DFT results

C14H28CoN2O12 (P-1, #2) by r²SCAN+U+rVV10 shifted to the HSE06 gap -> direct optical absorption onset E_onset at 1 μm⁻¹ 4.15 eV, computed absorption edge offset above Eg 0.01 eV, direct optical absorption onset E_onset at 10 μm⁻¹ 5.01 eV, α at 589 nm (direct transitions only) 0.00 per μm, ideal solar cell efficiency η (thickness L = 0.5 μm, direct absorption) 0.0 %